* reaction Ru(Me-amd)2(CO)2* + O* → Ru(CH3NC(CH2)NCH3)(Me-amd)(CO)2* + OH* on Ru(10-11), Me-amd: N,N'-dimethylacetamidinate: optB88-vdW//rev-vdW-DF2 (remark: the same calculation in rev-vdW-DF2 missed its lab check; the barrier may be too low, as DFT didn't follow the whole path) activation barrier from the separately adsorbed reactants 1.11 eV
* reaction N2H4* + Cl* → NH2NH* + HCl* on Mo(110) precovered with 8.9 Cl per nm², 1.12 nm² cell: optB88-vdW//rev-vdW-DF2 (remark: the same calculation in rev-vdW-DF2 missed its lab check on clean surfaces' barriers; the layer rearranges into a higher form than its reference, and a lower one may exist; the barrier may be too high, as the path starts above the reactants' lowest state) activation barrier from the separately adsorbed reactants 0.81 eV, reverse activation barrier from the separately adsorbed products 0.70 eV